Computed values

Ca2PdPt4Sn3 (space group #115) | r2SCAN | first-neighbor distance r(Pt–Sn): 2.58 Å | first-neighbor distance r(Pd–Pt): 2.78 Å | first-neighbor distance r(Ca–Pt): 3.04 Å